compound	case	theory	remark	result
bare m-HfO2(-111) surface	one impact of a neutral 50 eV Ar atom, angle of incidence 55° (normal = 0°), 1.49 Å from O 0.6 Å below the top and 0.70 Å from Hf 0.9 Å below the top, 0 K, depth below the topmost host atom, negative for positions above it	r2SCAN molecular dynamics	one trajectory, not a mean	projectile depth at 105.8 fs -3.40 Å
Cl/W(110) with 7.1 Cl per nm² added to the bare surface	one impact of a neutral 25 eV Ar atom, incident along the normal, aimed at a point 0.1 Å from the highest atom, which is Cl, on a line that passes 0.08 Å from Cl 1.9 Å above the top and 1.30 Å from W 0.1 Å below the top, slab at 0 K, depths below the host's highest atom, negative above it	r2SCAN molecular dynamics	one trajectory, not a mean	projectile depth at 1.2 fs -5.61 Å; projectile depth at 7.1 fs -4.96 Å; projectile depth at 13.1 fs -4.31 Å; projectile depth at 19.4 fs -3.67 Å; projectile depth at 24.2 fs -3.31 Å; projectile depth at 36 fs -3.01 Å
adsorbate-free MgO(100)	one impact of a neutral 15 eV Ar atom, incident along the normal, aimed at a point 0.1 Å from the middle of the widest gap between the top atoms, on a line that passes 1.40 Å from O at the top and 1.45 Å from Mg at the top, slab at 0 K, depths below the host's highest atom, negative above it	r2SCAN molecular dynamics	one trajectory, not a mean	projectile depth at 74 fs -0.80 Å; projectile depth at 107 fs -1.45 Å; projectile depth at 125 fs -2.16 Å; projectile depth at 138.7 fs -2.82 Å; projectile depth at 151.8 fs -3.47 Å; projectile depth at 164.9 fs -4.11 Å